formula  theory  ΔE vs. initial structure [eV]
Si: silicon with 3 C and 2 N added, structure 0bda83  r2SCAN  -5.71
HfO2: the (−111) surface of monoclinic HfO2 with 5 F and 1 H added, and 2 O removed, structure 73be28  Ours   (PBEsol)  -1.82